DFT results

WSeTe [P-3m1], sheet, 2 layers | rVV10 | calculated band gap 0.82 eV
indium gallium aluminum arsenide (InGa3Al2As6) [Pm, monoclinic] | PBEsol | energy of formation -0.32 eV/atom
2H-AlP, (10-10) slab, 16.7 Å slab | HSE06@PBE | electron affinity 3.60 eV
scandium nitride (ScN), (001) thin film, t ≈ 14 Å, outermost Sc atoms replaced with In | HSE03 (remark: doubtful: the step to a band edge, which was taken from another method's bands, may not hold here) | calculated band gap 0.96 eV
titanium silicide (TiSi) [Cmmm, orthorhombic], (010) slab, 6.2 Å slab | r2SCAN+rVV10 (remark: doubtful: it includes the strain energy of another functional's geometry) | surface energy 1.38 J/m2
ordered LiMg0.75Hg0.25 [Im-3m, cubic] | PBE | density 3.244 g/cm³ | mean distance to the nearest neighbour 2.926 Å | lattice constant a 6.756 Å | mean distance from Hg to its 8 nearest neighbours 2.926 Å | mean distance from Mg to its 8 nearest neighbours 2.926 Å
ordered W0.5Mo0.5O3 [Amm2, orthorhombic], vanadium substitutional on Mo, substituted fraction x = 1/4 | WC | calculated widest gap near the Fermi level 1.291 eV | calculated gap between filled and empty levels 0.000 eV
ordered ZnSe0.5Te0.5 [P-4m2, tetragonal], V_Se^× defect, 32-atom simulation cell, with respect to the elemental phases | PBEsol | defect formation energy 3.37 eV
Fe-Pd compound FePd [R-3m, rhombohedral], (11-20) slab, 4.0 Å slab | LDA | calculated band gap 0.00 eV
silver gallium bromide (AgGaBr4) [C2/m, monoclinic] | LDA | hole mass (harmonic mean over directions) 1.020 m_e
Hf2ZrSeS5, sheet | HSE03 | ionization energy 6.63 eV
dhcp Cu | PBEsol | lattice constant a 2.520 Å | lattice constant c 8.204 Å | density 9.357 g/cm³ | mean distance to the nearest neighbour 2.515 Å | shortest distance between two atoms 2.515 Å; vs experiment: Cu (cubic, Fm-3m): density 8.96 g/cm³ (298 K)